Computed values

Within HISS, a rhombohedral aluminium(11-20) slab (space group R-3m) (thickness t = 11.4 Å) is found to have a calculated VBM–CBM gap of 0.00 eV. Experiment gives bulk Al (Fm-3m) a band gap of 0 eV (a metal, no gap).
Within PET-OMat-S (machine-learned potential), an orthorhombic cobalt monogermanide(001) slab (space group Pnma) (thickness t = 6.0 Å) is found to have a surface energy per unit area of 1.58 J/m².
In-site Tl (Tl<sub>In</sub>) (site 2 of 2) in rhombohedral CaIn<sub>2</sub>TiO<sub>6</sub> (space group R3) (substitution level 1/14) was studied in r²SCAN, where its a-axis length equals 5.454 Å, its unit-cell edge length c equals 14.56 Å, its average bond length at the dopant site (6 nearest neighbors) equals 2.281 Å and its atomic volume change ΔΩ/Ω<sub>0</sub> equals 0.465 %.
monoclinic Sn<sub>2</sub>Si<sub>7</sub>C<sub>3</sub> (space group Cm) was studied in vdW-DF2 (remark: doubtful: it includes the strain energy of another functional's geometry), where its E<sub>form</sub> equals 0.52 eV/atom.
a monoclinic RbAgGaF<sub>6</sub>(100) slab (space group C2) (thickness t = 5.7 Å) was studied in LDA, where its density of states within about 0.2 eV of the Fermi energy equals 0.618 states/eV per atom.
monoclinic WTiO<sub>4</sub> (space group P2<sub>1</sub>) was studied in PBEsol, where its E<sub>form</sub> equals -2.45 eV/atom.
Within r²SCAN, an orthorhombic SrMg<sub>2</sub>Au(110) slab (space group Cmcm) (thickness t = 4.1 Å) is found to have a calculated VBM–CBM gap of 0.00 eV.
Te-site Sb (Sb<sub>Te</sub>) (site 3 of 5) in a sheet of In<sub>2</sub>Ga<sub>4</sub>Te<sub>5</sub>Se (substitution level 1/15) was studied in r²SCAN (remark: doubtful), where its vacuum work function equals 5.29 eV.
Within SevenNet-l3i5 (machine-learned potential), a neutral Si vacancy defect (Vac<sub>Si</sub>) (9-fold site) in hexagonal HfNi<sub>6</sub>Si<sub>4</sub> (space group P-6m2) (33-atom supercell, referenced to the pure elements) is found to have a formation energy of 2.13 eV.
Pb substituting for In in ScIn2Hf4N7 (space group C2/m) (1 in 4) was studied in vdW-DF2, where its density of states within about 0.4 eV of the Fermi energy equals 0.198 states/eV per atom.
Within r2SCAN+rVV10+SOC, a two-dimensional (2D) nanosheet of monoclinic Mo<sub>3</sub>S<sub>2</sub>SeTe<sub>3</sub> (space group Cm) (1 layer thick) (remark: doubtful) is found to have an ionization potential (IP) of 5.58 eV.
Within r²SCAN, a Ta<sub>2</sub>AlC MAX phase(10-10) slab (space group P6<sub>3</sub>/mmc) (thickness t = 13.3 Å) is found to have a surface energy per unit area of 3.18 J/m².
Within SevenNet-l3i5+D3(BJ) (machine-learned potential), monoclinic SrCa<sub>5</sub>O<sub>6</sub> (space group C2/m) is found to have an atomic volume of 14.3 Å3/atom.
Within PBEsol, tetragonal Rh<sub>4</sub>Co<sub>5</sub> (space group I4/mmm) is found to have a net spin moment of 1.03 μB per atom.
Within WC, a rhombohedral TiW<sub>3</sub>(0001) slab (space group R-3m) (thickness t = 5.5 Å) is found to have a density of states within about 0.2 eV of the Fermi energy of 1.155 states/eV per atom.
rhombohedral Sc<sub>3</sub>Pt<sub>4</sub>In (space group R-3m) was studied in PBEsol, where its elastic tensor component C<sub>33</sub> equals 217.7 GPa, its elastic tensor component C<sub>44</sub> equals 29.72 GPa, its Poisson's ratio (Voigt–Reuss–Hill average) equals 0.389, its longitudinal wave speed c<sub>L</sub> in a polycrystal equals 4.018 km/s, its polycrystalline transverse sound velocity equals 1.714 km/s and its Debye temperature from elastic constants equals 223.0 K.